formula  system  method  remark  result
rock salt Al0.67Sc0.33N with As on 8.33% of the anion sites  zero external stress, random alloy modelled by one Al32Sc16N44As4 SQS  DFT-r2SCAN  not checked against measurements  cell length a 4.362 Å
N vacancy plus F close to the interface between SiO2 and a polar face of GaN  5.9 Å deep in GaN, interface 2, N-face (000-1) GaN/SiO2  DFT-HSE06  one site in one model; an unsure charge correction; not checked against measurements  F binding energy (positive if bound) relative to interstitial F 4.9 Å into GaN, Fermi level at the GaN VBM 6.79 eV